DFT results

r2SCAN run on Fe2PtNi(100) surface [I4/mmm], 3.6 Å slab finished: D(E) averaged from about 0.2 eV below to about 0.2 eV above EF = 0.835 states/eV per atom, degree of spin polarisation around EF = -58.80 %, maximum spin magnetic moment on a single atom = 3.328 μ_B
SevenNet-0 (machine-learned potential) run on In3Ga5Se4S4 [P1], neutral oxygen interstitial (O_i), vs. pure elements, 32 atoms/cell (remark: doubtful: it includes the strain energy of another functional's geometry) finished: formation enthalpy = -1.23 eV
r2SCAN run on Cs2FeF6(11-20) surface [P-3m1], 12.2 Å slab finished: mean NN distance = 2.082 Å, slab thickness d between the centres of the outermost atoms = 11.41 Å, minimum interatomic distance = 1.753 Å
PBEsol run on Sc3BC3 [P4/mmm] finished: average volume per atom = 12.0 Å^3/atom
r2SCAN run on BaCaSn(010) surface [Pnma], 7.9 Å slab finished: γ_surf = 0.72 J m-2
PBEsol run on Ta4Rh3 [P6/mmm], neutral N interstitial, 28-atom cell, Ta-rich finished: formation enthalpy = -0.81 eV
r2SCAN run on Ga7Al7O12F2 [P-1], pair in the middle configuration finished: D(E) averaged from about 0.4 eV below to about 0.4 eV above EF = 0.091 states/eV per atom
r2SCAN run on SnGe5C2 [P1] (remark: doubtful: the average over energy may be far from the value at the Fermi level itself, and can even change the other way) finished: D(E) averaged from about 0.4 eV below to about 0.4 eV above EF = 0.040 states/eV per atom
HSE06 run on Mg3BN3(110) surface [P4/mmm], 4.4 Å slab finished: theoretical minimum vertical band gap = 2.395 eV
HSE06 run on HfPdCu(110) surface [P4/mmm], 7.1 Å slab (remark: doubtful: it includes the strain energy of another functional's geometry) finished: γ_surf = 1.69 J m-2
vdW-DF-C09 run on AgCu2PS4 [Pmn21], Ni substituting for Ag, 1 in 4 (remark: doubtful: it includes the strain energy of another functional's geometry) finished: ΔE_sub = 0.29 eV
SevenNet-l3i5 (machine-learned potential) run on Al2Ti2GeO9 [C2/m], fluorine substitutional on oxygen (F_O) (site 1 of 7), site fraction 1/18 finished: ΔE_sub = -0.21 eV
r2SCAN run on SnGe [P3m1], neutral Sn interstitial, 36-atom cell, Ge-rich (remark: doubtful: it includes the strain energy of another functional's geometry) finished: formation enthalpy = 2.71 eV
r2SCAN run on cotunnite PbCl2(001) surface, 14.9 Å slab finished: γ_surf = 0.33 J m-2
HISS run on Zn2NI(100) surface [Pnma], 9.5 Å slab finished: theoretical VBM–CBM gap = 2.85 eV
PBEsol run on PtAg(10-11) surface [R-3m], 7.2 Å slab finished: D(E) averaged from about 0.2 eV below to about 0.2 eV above EF = 1.054 states/eV per atom
rev-vdW-DF2 run on B-Ta2O5, selenium substitutional on tantalum (Se_Ta), site fraction 1/12 finished: total magnetic moment per cell = 0.999 μ_B, maximum spin magnetic moment on a single atom = 0.177 μ_B
r²SCAN+D3(BJ) run on Ga6Te5Se [Cm], ultrathin sheet, 1L finished: heat of formation = -0.39 eV/atom
r2SCAN run on ZrVN2 [I4_1/amd] (remark: not the ground state) finished: D(E) averaged from about 0.4 eV below to about 0.4 eV above EF = 0.531 states/eV per atom, degree of spin polarisation around EF = 58.31 %, maximum spin magnetic moment on a single atom = 1.790 μ_B
PBEsol run on KNa2P [Pmmn], (010) surface, 9.6 Å film finished: ionization potential = 2.64 eV
PBEsol run on Sr3Ca2Sb3 [P6_3/mcm], neutral oxygen interstitial (O_i), vs. pure elements, 32 atoms/cell finished: formation enthalpy = -5.14 eV
r2SCAN run on TiTaNiAl5 [P4/mmm], cadmium substitutional on aluminum (Cd_Al) (next to 8 Al and 4 Ta), site fraction 1/20 finished: D(E) averaged from about 0.4 eV below to about 0.4 eV above EF = 0.677 states/eV per atom, degree of spin polarisation around EF = 2.39 %, maximum spin magnetic moment on a single atom = 0.743 μ_B
HSE06 run on AgC4N3 [Ima2], Hf substituting for Ag, 1 in 4 finished: theoretical largest energy gap near the Fermi level = 2.038 eV, theoretical ε(lowest unoccupied) − ε(highest occupied) = 0.739 eV, total magnetic moment per cell = 1 μ_B, maximum spin magnetic moment on a single atom = 0.211 μ_B
r²SCAN+SOC run on V3Mo3Sb2(10-10) surface [R32], 4.1 Å slab (remark: doubtful: it includes the strain energy of another functional's geometry) finished: γ_surf = 1.81 J m-2